Calculated properties

Compound & Symmetry & Case & Theory & Result \\
\hline
BaSr$_{2}$Hg$_{3}$ & P$\bar{3}$m1 & - & PBEsol+D3(BJ) & formation energy -0.6 eV per atom \\
YInTeSe(11$\bar{2}$0) surface & R3m & 6.3 Å film & PBEsol & mean distance to the nearest neighbour 2.834 Å; distance between the film's outermost nuclei 5.206 Å; shortest distance between two atoms 2.725 Å \\